{"compound": "ordered Ge0.25Si0.75", "space_group": "Pmm2", "method": "DFT (LDA)", "calculated largest energy gap near the Fermi level [eV]": 0.408, "calculated HOMO-LUMO gap [eV]": 0.408}
{"compound": "HfSnGe2O8", "space_group": "Cmm2", "system": "neutral hafnium antisite on the germanium site (Hf_Ge) (site 2 of 2), 24-atom supercell", "method": "PW91", "calculated largest energy gap near the Fermi level [eV]": 2.205, "calculated HOMO-LUMO gap [eV]": 2.205}
{"compound": "ordered Y3In0.5Al0.5N4", "space_group": "C2/m", "system": "neutral vacant yttrium site (Va_Y) (site 3 of 3), 32-atom supercell", "method": "HSE03", "calculated largest energy gap near the Fermi level [eV]": 1.397, "calculated HOMO-LUMO gap [eV]": 0.000, "largest atomic spin magnetic moment [μB]": 0.401}
{"compound": "Y3ScIn4Al4N12", "space_group": "P3m1", "system": "neutral N vacancy (site 1 of 6), 24-atom cell", "method": "DFT-PBEsol", "remark": "doubtful", "calculated largest energy gap near the Fermi level [eV]": 0.232}
{"compound": "ScBiSb2Te6", "system": "two-dimensional structure", "method": "DFT-HSE06", "calculated largest energy gap near the Fermi level [eV]": 1.248, "calculated HOMO-LUMO gap [eV]": 1.248}
{"compound": "AlIn2Ga2P5", "space_group": "I-4m2", "system": "As substituting for P (next to 4 In), 1 in 25", "method": "DFT-PBEsol", "calculated largest energy gap near the Fermi level [eV]": 0.911, "calculated HOMO-LUMO gap [eV]": 0.911}
{"compound": "AlBN2", "space_group": "P3m1", "system": "germanium atom occupying an aluminum lattice site (Ge_Al), 1 out of 9", "method": "DFT (LDA)", "calculated largest energy gap near the Fermi level [eV]": 3.229, "calculated HOMO-LUMO gap [eV]": 0.000}
{"compound": "ordered Cd0.6Zn0.4S", "space_group": "Cm", "system": "neutral interstitial hydrogen (H_i), 30-atom supercell", "method": "DFT-PBE", "calculated largest energy gap near the Fermi level [eV]": 1.259, "calculated HOMO-LUMO gap [eV]": 0.000}
{"compound": "Zr2Sn2S7Se", "space_group": "P3m1", "system": "In substituting for Sn (site 2 of 2), 1 in 6", "method": "DFT (LDA)", "remark": "doubtful: the moment doesn't fit the electron count, so bands are partly filled on this k-mesh", "calculated largest energy gap near the Fermi level [eV]": 0.480, "calculated HOMO-LUMO gap [eV]": 0.000}
{"compound": "HfZr3S8", "space_group": "P1", "system": "neutral Zr vacancy (site 1 of 3), 24-atom cell", "method": "DFT-r2SCAN", "calculated largest energy gap near the Fermi level [eV]": 0.731, "calculated HOMO-LUMO gap [eV]": 0.000}
{"compound": "Li4Co3OF8", "space_group": "Cm", "system": "neutral vacant cobalt site (Va_Co) (site 1 of 3), 48-atom supercell", "method": "PBE0", "calculated largest energy gap near the Fermi level [eV]": 2.169, "calculated HOMO-LUMO gap [eV]": 2.169, "total magnetic moment per cell [μB]": 22, "largest atomic spin magnetic moment [μB]": 2.656}
{"compound": "ilmenite NiTiO3", "space_group": "R-3", "system": "Fe substituting for Ni, 25% Fe", "method": "DFT-PBEsol", "remark": "not the ground state; doubtful", "calculated largest energy gap near the Fermi level [eV]": 0.641, "calculated HOMO-LUMO gap [eV]": 0.000}